Simulation summary

| crystal | space group | system | theory | remark | core-level Ga 2p binding-energy shift (relative to the perfect crystal) [eV] |
|---|---|---|---|---|---|
| InGaZnO4 | P2/m, No. 10 | magnesium-vacancy pair (Mg_Zn–v_Zn), Ga and Zn ordered in rows, charge -2, atom: Ga with 5 O at 1.87 to 2.03 Å, 3.1 Å from the defect | HSE06 ΔSCF on r2SCAN geometries | such values missed their lab check, which had only other elements | -0.97 |